Simulation summary

Task: estimate the r²SCAN-L result for Hf2Mo2C3Si in P3m1.
Answer: density of states within about 0.4 eV of the Fermi level 0.440 states/eV per atom

Task: estimate the r²SCAN+D3(BJ) result for PtSTe in Pm.
Answer: lattice constant a 6.550 Å, lattice constant b 3.783 Å and lattice constant c 10.63 Å

Task: estimate the SevenNet-0 (machine-learned potential) result for La₄CoBiSb in Amm2.
Answer: volume 30.4 Å³ per atom

Task: estimate the r²SCAN+SOC result for Mg₂Rh₄SnGe in P4/mmm.
Answer: density of states within about 0.4 eV of the Fermi level 0.429 states/eV per atom